Computed values

SCAN0 gives Sn2CdHgSe4 (Pm) (remark: doubtful: it includes the strain energy of another functional's geometry) an energy of mixing from SnHgSe2 and SnCdSe2 in the R3m structure of 0.960 meV/atom.

rev-vdW-DF2 predicts that Sn4CdHg3Se8 (R3m) has an energy of mixing from SnHgSe2 and SnCdSe2 in the R3m structure of 0.433 meV/atom.

rev-vdW-DF2 gives Sn4Cd3HgSe8 (R3m) an energy of mixing from SnHgSe2 and SnCdSe2 in the R3m structure of 0.365 meV/atom.